## tetragonal TiScSi (space group P4/nmm, no. 129), substitutional vanadium on the Ti site, 1 in 8
OFR2 results
DOS near EF (about ±0.4 eV): 0.844 states/eV per atom

## L21 AlCu2Sc, neutral antisite Al on the Cu sublattice (Al_Cu), 32-atom cell
DFT (PBEsol) results
DOS near EF (about ±0.4 eV): 0.325 states/eV per atom

## monoclinic PdNb11Se16 (space group Pm, no. 6)
r2SCAN meta-GGA results
DOS near EF (about ±0.4 eV): 0.389 states/eV per atom

## orthorhombic Sc2SiS (space group Cmcm, no. 63), substitutional Ge on the Si site (Ge_Si), 1 in 8
DFT (PBEsol) results
DOS near EF (about ±0.4 eV): 0.506 states/eV per atom

## tetragonal InPd7Sb2 (space group I4/mmm, no. 139)
r2SCAN+SOC results
DOS near EF (about ±0.4 eV): 0.325 states/eV per atom

## trigonal MoN (space group P3m1, no. 156)
SOGGA11 results
DOS near EF (about ±0.4 eV): 0.562 states/eV per atom

## orthorhombic PtRh2Mg5 (space group Pbam, no. 55), neutral vacant Mg site (Va_Mg) (13-fold site), 32-atom cell
DFT (PBEsol) results
DOS near EF (about ±0.4 eV): 0.376 states/eV per atom

## monoclinic Cu6Ni6La (space group C2/m, no. 12), neutral vacant Cu site (Va_Cu) (site 3 of 3), 26-atom cell
DFT-LDA results
DOS near EF (about ±0.4 eV): 0.880 states/eV per atom